Computed values

Formula  Symmetry  System  Theory  Result
Hf-Pd-Ag compound Hf2Pd3Ag  P4mm, tetragonal  +1% strain along [001], no Poisson relaxation  HSE06  min. optical phonon freq. at Γ (imag. as negative) 75.71 cm⁻¹
Ba2HgP2 (barium mercury phosphide)  I4/mmm, tetragonal  -  BLYP  min. optical phonon freq. at Γ (imag. as negative) 38.03 cm⁻¹
GeSi4  I-4m2, tetragonal  -  GFN1-xTB (tight binding)  min. optical phonon freq. at Γ (imag. as negative) 73.98 cm⁻¹
CsMgBeF5 (cesium magnesium beryllium fluoride)  P1, triclinic  -  PBEsol  min. optical phonon freq. at Γ (imag. as negative) 35.42 cm⁻¹; orientationally averaged electronic relative permittivity ε_r,∞ 1.888; directionally averaged long-wavelength refractive index 1.374
Sr3Sc2O6  I4/mmm  +2.4% biaxial strain in the (001) plane  r²SCAN  min. optical phonon freq. at Γ (imag. as negative) 53.64 cm⁻¹; orientationally averaged electronic relative permittivity ε_r,∞ 3.712; directionally averaged long-wavelength refractive index 1.927; optical birefringence (extraordinary minus ordinary) -0.004
Ag2HgSiS3Se  Cm, monoclinic  -  PBEsol  min. optical phonon freq. at Γ (imag. as negative) 21.71 cm⁻¹
Rh-Ag-Zn compound Rh2AgZn3  P4/mmm, tetragonal  -  HSE06  min. optical phonon freq. at Γ (imag. as negative) 92.15 cm⁻¹
Zn2STe  P3m1, trigonal  biaxially strained by +1.2% in the (11-20) plane  PBEsol  min. optical phonon freq. at Γ (imag. as negative) 28.69 cm⁻¹